DFT results

P_Sb (4-fold site) in Ba2Cu4AsSb3 (space group No. 21) (1 out of 9) was studied in OFR2, where its electronic DOS in a window of about ±0.4 eV centered on the Fermi energy equals 0.365 states/eV per atom.

Within HSE06, Co4LiZnGe2 (space group No. 123) is found to have an electronic DOS in a window of about ±0.4 eV centered on the Fermi energy of 0.193 states/eV per atom.